Computed values

Q: What does PBEsol give for the (130) face of Li3TaO4 (space group C2/m)?
A: The surface energy is 0.99 J/m².

Task: estimate the r2SCAN+rVV10 result for rock-salt HgSe (space group Fm-3m).
Answer: formation energy -0.14 eV per atom
In the lab, HgSe (sphalerite, F-43m) shows a formation enthalpy of -59.413 kJ/mol (298 K).

Task: estimate the r2SCAN's bands fitted to HSE06's (with spin-orbit coupling) result for CdAsP (space group Pna21) (temperature: 300, bands: hse06, carriers: holes, doping: 19).
Answer: band gap of the bands used, in HSE06 with spin-orbit coupling 1.81 eV

Task: estimate the Meep, on r2SCAN with the gap of HSE06 result for SrMg2N2 (space group P63/mmc).
Answer: wire-grid extinction ratio at 193 nm 36.9 dB and wire-grid transmittance at 193 nm 27 %

Q: What does r2SCAN give for Sc2AlSi2 (space group Immm)?
A: The density is 3.29 g/cm³, the energy above competing phases is 11 meV/atom, the cohesive energy is 4.92 eV/atom and the states at Fermi level is 0.47 per eV per atom.

Q: What does r2SCAN give for CdSbAs (space group Pna21)?
A: The volume is 31.4 Å³ per atom.

Task: estimate the r2SCAN result for the (10-2) face of Rb2GaAlSn4 (space group P21).
Answer: surface energy 0.51 J/m²

Task: estimate the r2SCAN result for CaPt2AuB (space group I4mm).
Answer: phonon-limited resistivity at 300 K along the best direction in r2SCAN 25.79 μΩ cm

Q: What does HSE06 give for HfSnO3 (space group R-3)?
A: The calculated band gap is 3.30 eV.

Q: What does r2SCAN+rVV10 give for AgCuGa2Te2Se2 (space group C2)?
A: The lattice thermal conductivity along a at 300 K by the Boltzmann equation in r2SCAN is 2.20 W/(m K), the lattice thermal conductivity along b at 300 K by the Boltzmann equation in r2SCAN is 1.92 W/(m K), the lattice thermal conductivity along c at 300 K by the Boltzmann equation in r2SCAN is 2.30 W/(m K), the free path beyond which half of the heat is carried at 300 K by the Boltzmann equation in r2SCAN is 61.5 nm, the mean lattice thermal conductivity with one isotope of each element at 300 K by the Boltzmann equation in r2SCAN is 2.22 W/(m K) and the share of the heat-carrying phonons' scattering that is by four-phonon collisions in r2SCAN with dispersion forces at 300 K is 20 %.

Q: What does Meep, on r2SCAN give for ScCuGe (space group F-43m)?
A: The wire-grid extinction ratio at 365 nm is 35.6 dB and the wire-grid transmittance at 365 nm is 64 %.

Task: estimate the r2SCAN+rVV10 result for ZrNbWO6(AsO4) (space group P2).
Answer: volume 13.3 Å³ per atom